DFT results

Compound	Symmetry	Case	Functional	Result
ZrSnS₂TeSe	#6	1:1 superlattice	HSE06+D3(BJ)	D(E) averaged from about 0.4 eV below to about 0.4 eV above E_F 0.143 states/eV per atom
MoPt₂	#139	-	HSE03	D(E) averaged from about 0.4 eV below to about 0.4 eV above E_F 0.549 states/eV per atom
Ti₄GeB₂P	#187	-	DFT-LDA	D(E) averaged from about 0.4 eV below to about 0.4 eV above E_F 0.494 states/eV per atom
TiNbC	P-3m1	2 + 2 superlattice	r²SCAN	D(E) averaged from about 0.4 eV below to about 0.4 eV above E_F 0.734 states/eV per atom
ZrNiCuAl	P-3m1	-	MGGAC	D(E) averaged from about 0.4 eV below to about 0.4 eV above E_F 0.494 states/eV per atom
NbCo₄Cu	#216	-	GGA-PBEsol	D(E) averaged from about 0.4 eV below to about 0.4 eV above E_F 1.256 states/eV per atom; spin polarization near the Fermi level -45.90 %; maximum spin magnetic moment on a single atom 0.768 μB
TiNbCo₂Cu₂	#164	-	BEEF-vdW	D(E) averaged from about 0.4 eV below to about 0.4 eV above E_F 1.029 states/eV per atom
NbVCr4	F-43m	1 + 1 superlattice	GGA-PBEsol	D(E) averaged from about 0.4 eV below to about 0.4 eV above E_F 1.204 states/eV per atom